DFT results

## Na3BP2 in C2/m
r2SCAN+rVV10 results
enthalpy of formation: -0.42 eV per atom

## Hf3HgB4 in R-3m
phonons alone in r2SCAN, at 300 K results
electron mean free path λ at 300 K (r2SCAN): 10.4 nm

## monoclinic cesium hexabromobismuthate(III)
HSE06 results
calculated direct gap Eg^dir: 3.98 eV

## Tl2Pb5F12 in I4/mmm
DD-r2SCANH with spin-orbit coupling results
Eg^dir − Eg (DD-r2SCANH): 0.85 eV

## rhombohedral NaZnF3 (sodium zinc fluoride) in R3c
r2SCAN results
dimensionless Fröhlich parameter α (electrons): 3.80
binding energy of the large electron polaron: 199.2 meV
hole Fröhlich coupling constant α: 8.55
⟨ħω_LO⟩: 50 meV
high-frequency dielectric constant ε∞ used in the polaron model: 2.16
zero-frequency permittivity ε(0) used in polaron modelling: 7.1

## orthorhombic BiPbOF3 in Pmm2
r2SCAN+rVV10 results
calculated VBM–CBM gap: 2.93 eV

## orthorhombic PdK2Te2 in Immm
r2SCAN+rVV10 results
mean atomic volume: 31.9 Å^3/atom

## trigonal HgCsBrCl2 in P3221
r2SCAN+rVV10, averaged at 300 K results
mean hole effective mass mh*: 1.38 m0

## cubic Al7Sc in Fm-3m
isotropic Eliashberg theory in PBEsol results
superconducting transition temperature from isotropic Eliashberg theory: 2.6 K

## tetragonal BS (boron monosulfide) in I4/m
r2SCAN results
density: 2.61 g/cm3
ΔE vs. competing phases: 44 meV/atom
cohesive energy (E_coh): 5.01 eV per atom

## orthorhombic LiNaTeO4 in Pmc21
r2SCAN results
magnetic moment per atom: 0.00 μ_B/atom

## monoclinic IrTeI in C2/m
r2SCAN+rVV10 results
density: 8.84 g/cm3
ΔE vs. competing phases: 41 meV/atom
cohesive energy (E_coh): 4.07 eV per atom